At the SevenNet-0 (machine-learned potential) level, Al2O3Rb2S (space group R-3m, #166) shows a lowest optical phonon at the zone centre (negative if imaginary) of -113.6 cm⁻¹.

At the r2SCAN level, HfO4Sn (space group Cmmm, #65) shows a computed band gap of 3.05 eV.

At the PBEsol level, Ge2HfSi2Ti3 (space group Pm, #6) (at 6 GPa) shows a density of states within about 0.2 eV of the Fermi level of 0.269 states/eV per atom.

According to GLLB-SC, γ-trigermanium tetranitride (space group Fd-3m, #227) (remark: doubtful) has a hole mass (harmonic mean over directions) of 1.077 m_e.